{"compound": "InGa3GeO8", "space_group": "P1", "system": "neutral O interstitial, 26-atom cell, from the pure elements", "method": "PBE+D3(BJ)", "remark": "doubtful: it includes the strain energy of another functional's geometry", "energy of formation [eV]": 1.73}
{"compound": "SnSi2", "space_group": "P3m1", "system": "neutral Si vacancy (next to 1 Si and 3 Sn), 24-atom cell, Si-rich", "method": "MACE-MPA-0 (machine-learned potential)", "energy of formation [eV]": 1.09}
{"compound": "CuInS2", "space_group": "No. 194", "system": "neutral missing S atom, 32-atom cell, from the pure elements", "method": "DFT (PBEsol)", "remark": "doubtful", "energy of formation [eV]": 2.48}
{"compound": "GeSb2Se2Te2", "system": "neutral missing Ge atom in a sheet, 28-atom cell, from the pure elements", "method": "SevenNet-0 (machine-learned potential)", "remark": "doubtful: it includes the strain energy of another functional's geometry", "energy of formation [eV]": 0.99}